When a Na_Al center in CaTi2O4-type Al₂MgO₄ (dopant: Na, 25%) is calculated with r2SCAN+D3(BJ)-ATM, the M_tot per cell is 2 Bohr magnetons and the maximum local spin moment is 0.619 Bohr magnetons.

When a Ge_Se center in B4 MgSe (sublattice concentration 1/24) is calculated with WC, the M_tot per cell is 2 Bohr magnetons and the maximum local spin moment is 1.118 Bohr magnetons.

We ran HSE06 on a neutral V_Ta center in Fe₄TaHf in F4̄3m (24-atom host supercell) (remark: doubtful) and found that its M_tot per cell is 31.49 Bohr magnetons.

When Cs substituting for Ba in rock-salt BaO in Fm-3m (1 in 27) is calculated with r2SCAN, the M_tot per cell is 0.964 Bohr magnetons and the maximum local spin moment is 0.166 Bohr magnetons.